According to r2SCAN+rVV10, the reaction Se-Se + CH3OH → Se-OCH3 + H-Se of one molecule with one Se-Se bond in amorphous phase of GeSe2 (at one 2.34 Å bond picked as typical, with the attacked Se bonded to 1 Se and 1 Ge, and the leaving Se to 1 Se and 1 Ge at an angle of 98° to the bond, in the product) (remark: a learned potential made the glass) has a net Bader charge of the selenium atom under attack of 0.24 e, a Bader charge q(Se) of the leaving atom of -0.14 e, a net atomic charge of the molecule's O from Bader analysis of -1.04 e and a Bader charge of the transferred hydrogen of -0.04 e.